Ag2Al2Ba2Ga3Sn in No. 5 by r²SCAN → Ga–neighbour distance averaged over the 4 closest atoms 2.704 angstrom, Sn–neighbour distance averaged over the 4 closest atoms 2.901 angstrom
ordered Al0.5Ga0.5Se in No. 8 by r²SCAN+D3(BJ) → Ga–neighbour distance averaged over the 4 closest atoms 2.486 angstrom, Al–neighbour distance averaged over the 4 closest atoms 2.436 angstrom
In2Ga2Al2P3Sb2As in P1 by r²SCAN → Ga–neighbour distance averaged over the 4 closest atoms 2.499 angstrom
ordered AgZn2Al0.5Ga0.5Se4 in No. 38 by HSE06 → Ga–neighbour distance averaged over the 4 closest atoms 2.416 angstrom
In2AlGa2As4Sb in Cm by HSE06 → Ga–neighbour distance averaged over the 4 closest atoms 2.540 angstrom, Al–neighbour distance averaged over the 4 closest atoms 2.527 angstrom
ordered Sc0.1Ga0.1Al0.8N in No. 8 by HSE06 → Ga–neighbour distance averaged over the 4 closest atoms 1.961 angstrom, Sc–neighbour distance averaged over the 4 closest atoms 2.058 angstrom
ordered HgAl0.5Ga1.5Se2Te2 in No. 5 by HSE06 → Ga–neighbour distance averaged over the 4 closest atoms 2.532 angstrom, Al–neighbour distance averaged over the 4 closest atoms 2.518 angstrom
ordered BiAl0.75Ga0.25O3 in No. 3 by r²SCAN → Ga–neighbour distance averaged over the 4 closest atoms 1.855 angstrom, Al–neighbour distance averaged over the 4 closest atoms 1.781 angstrom
Ca4Ir2Rh2AlGa in C2 by r²SCAN → Ga–neighbour distance averaged over the 4 closest atoms 2.519 angstrom, Al–neighbour distance averaged over the 4 closest atoms 2.495 angstrom
Al2GaS3 in No. 12 by r²SCAN+D3(BJ) → Ga–neighbour distance averaged over the 4 closest atoms 2.387 angstrom, Al–neighbour distance averaged over the 4 closest atoms 2.355 angstrom
GaInSe3 in No. 9 by r²SCAN → Ga–neighbour distance averaged over the 4 closest atoms 2.437 angstrom
ordered In0.5Ga1.5Al2N3P in No. 8 by r²SCAN → Ga–neighbour distance averaged over the 4 closest atoms 2.088 angstrom, In–neighbour distance averaged over the 4 closest atoms 2.210 angstrom
BGa4InP6 in No. 8 by HSE06 → Ga–neighbour distance averaged over the 4 closest atoms 2.364 angstrom
ordered In0.5Ga0.25Al0.25P0.25As0.75 in No. 42 by r²SCAN → Ga–neighbour distance averaged over the 4 closest atoms 2.446 angstrom
ordered BaAl0.5Ga1.5Se4 in No. 6 by r²SCAN → Ga–neighbour distance averaged over the 4 closest atoms 2.425 angstrom, Al–neighbour distance averaged over the 4 closest atoms 2.405 angstrom
Ga4In2SeTe5 in No. 8 by HSE06+D3 → Ga–neighbour distance averaged over the 4 closest atoms 2.624 angstrom
ordered Al0.75Ga0.25SI in No. 8 by r²SCAN+D3(BJ) → Ga–neighbour distance averaged over the 4 closest atoms 2.369 angstrom, Al–neighbour distance averaged over the 4 closest atoms 2.344 angstrom
In2Al3GaTe5Se in Cm by HSE06+D3 → Ga–neighbour distance averaged over the 4 closest atoms 2.647 angstrom, Al–neighbour distance averaged over the 4 closest atoms 2.622 angstrom
ordered In0.25Al0.125Ga0.625Te0.5S0.5 in No. 8 by HSE06+D3 → Ga–neighbour distance averaged over the 4 closest atoms 2.501 angstrom, Al–neighbour distance averaged over the 4 closest atoms 2.447 angstrom
Ca2Al3Ga5 in C222 by PBEsol → Ga–neighbour distance averaged over the 4 closest atoms 2.563 angstrom
Al3Ga2InN7Sc in No. 8 by r²SCAN → Ga–neighbour distance averaged over the 4 closest atoms 1.963 angstrom, In–neighbour distance averaged over the 4 closest atoms 2.141 angstrom
Al2GaIn3P6 in No. 8 by r²SCAN → Ga–neighbour distance averaged over the 4 closest atoms 2.389 angstrom, Al–neighbour distance averaged over the 4 closest atoms 2.397 angstrom
AlGaS2Se in Cc by r²SCAN → Ga–neighbour distance averaged over the 4 closest atoms 2.333 angstrom, Al–neighbour distance averaged over the 4 closest atoms 2.305 angstrom
ordered In0.75Al0.125Ga0.125As0.25Sb0.75 in No. 8 by PBEsol → Ga–neighbour distance averaged over the 4 closest atoms 2.688 angstrom, Al–neighbour distance averaged over the 4 closest atoms 2.701 angstrom
In2Al3GaAs4Sb2 in P1 by r²SCAN → Ga–neighbour distance averaged over the 4 closest atoms 2.548 angstrom
AsGa6P5 in No. 5 by HSE06 → Ga–neighbour distance averaged over the 4 closest atoms 2.382 angstrom
ordered In0.25Al0.25Ga0.5P0.75Sb0.25 in No. 6 by r²SCAN → Ga–neighbour distance averaged over the 4 closest atoms 2.468 angstrom, Al–neighbour distance averaged over the 4 closest atoms 2.451 angstrom
InAl4GaTe3Se3 in Cm by r²SCAN+D3(BJ) → Ga–neighbour distance averaged over the 4 closest atoms 2.549 angstrom, Al–neighbour distance averaged over the 4 closest atoms 2.554 angstrom
GaIn2Se2Te in No. 8 by HSE06+D3 → Ga–neighbour distance averaged over the 4 closest atoms 2.618 angstrom
InGaAs2 in Cmmm by HSE06 → Ga–neighbour distance averaged over the 4 closest atoms 2.483 angstrom
ordered In0.25Al0.375Ga0.375P0.75Sb0.25 in No. 8 by r²SCAN → Ga–neighbour distance averaged over the 4 closest atoms 2.481 angstrom, Al–neighbour distance averaged over the 4 closest atoms 2.481 angstrom
B3CaCo4GaSr in No. 5 by r²SCAN → Ga–neighbour distance averaged over the 4 closest atoms 2.263 angstrom, B–neighbour distance averaged over the 4 closest atoms 2.004 angstrom